Calculated properties

bare NiAl(110), tetrakis(dimethylamido)hafnium adsorbed, 0.92 nm² cell
functional: r2SCAN+rVV10
remark: crowded by its periodic images
shortest distance from the molecule's N to the surface's Al: 1.99 Å
shortest distance from the molecule's Hf to the surface's Ni: 2.67 Å
shortest distance from the molecule's Hf to the surface's Al: 3.29 Å
elongation of the molecule's most stretched Hf-N bond on adsorption: 15 %
net Bader charge of the adsorbed molecule: -0.48 e

amorphous Al2O3 with 7.2 OH per 100 Å² of surface, FC6H4NH2 adsorbed, 1.11 nm² surface unit cell
functional: r2SCAN+rVV10
remark: one patch of a glass that a learned potential made; the slab has a lower form
shortest distance from the molecule's N to the surface's Al: 2.10 Å
net Bader charge of the adsorbed molecule: 0.03 e